DFT results

crystal, space group, system, method, remark, result, measured
TaNbO5, Pm, -, DFT-PBE, -, computed smallest valence-to-conduction band gap at the same k-point 2.475 eV, -
In2PAs, P-4m2, -, DFT-PBEsol, doubtful: the gap is so narrow that the bands may be crossed or inverted, computed smallest valence-to-conduction band gap at the same k-point 0.062 eV, -
RbGeI3, Pm-3m, on the lattice of CsGeI3, HSE06@PBE, -, computed smallest valence-to-conduction band gap at the same k-point 0.837 eV, -
cadmium(II) sulfide, "P3m1, trigonal", +3% biaxial strain in the (0001) plane, DFT (LDA), -, computed smallest valence-to-conduction band gap at the same k-point 0.589 eV, "unstrained CdS (greenockite, P63mc): band gap = 2.4 eV"
ZrSnS4, -, "atomically thin sheet, on the lattice of ZrSnSe4", DFT-HSE06, -, computed smallest valence-to-conduction band gap at the same k-point 1.647 eV, -
manganese silicon nitride, "Pna21, orthorhombic", -, PBE0, -, computed smallest valence-to-conduction band gap at the same k-point 5.128 eV; highest spin magnetic moment among all atomic sites 4.394 μB, -
HfZr3O8, P-4m2, -, SCAN, -, computed smallest valence-to-conduction band gap at the same k-point 4.734 eV, -
2H-carborundum, "P63mc, hexagonal", "+2.4% uniaxial strain along [1-100], other dimensions held", GW (G0W0 from PBE), -, computed smallest valence-to-conduction band gap at the same k-point 4.774 eV, "unstrained SiC (cubic, F-43m): smallest direct gap = 6.0 eV (300 K)"